Calculated properties

| Compound | Case | Method | Remark | Result |
|---|---|---|---|---|
| a 2-atom Co cluster on bare GaN(10-10) | lowest form found, unreacted with the surface | r2SCAN+rVV10 | this method missed its lab check | −E_form per atom of the adsorbed cluster, relative to isolated adatoms (positive = stable) 0.44 eV; dissociation energy for loss of one atom as an isolated adatom 0.88 eV; Eb = (E_slab + n E_atom − E_cluster/slab)/n 3.24 eV |
| vanadium adatom on cobalt (0001) | - | transition-state theory on r2SCAN+rVV10 with RPBE's prefactor | this method missed its lab check on barriers; functionals disagree on its spin | single-path hopping rate in the most favourable direction at 25 °C 3.9e+10 s⁻¹; single-path hopping rate in the most favourable direction at 100 °C 9.5e+10 s⁻¹ |
| gaseous GeH2(SiMe3) | name: dihydrido(trimethylsilyl)germanium | ωB97M-V//ωB97X-D3(BJ) | not checked against measurements | electron affinity E(optimized neutral) − E(optimized anion) 1.71 eV |
| amorphous HfO2 surface with an OH density of 6.7 nm⁻² | reaction Ru(tmm)(CO)3 → Ru(tmm)(CO)2* + CO (Ru(tmm)(CO)3 = tricarbonyl(trimethylenemethane)ruthenium) at a full inhibitor layer of butanethiol (bound by BuSH + OH* → C4H9S* + H2O; 3.3 per nm²), less one molecule per cell,, surface cell area 1.19 nm², p = 10 Pa | transition-state theory on r2SCAN+rVV10 | not checked against measurements; a higher saddle may lie on the way; a spectator ligand has slipped on or left its metal; an unconfirmed saddle; one patch of a glass that a learned potential made; with estimated vibrations | log10 A (s⁻¹), reaction from the adsorbed state, 250 °C 13.2 |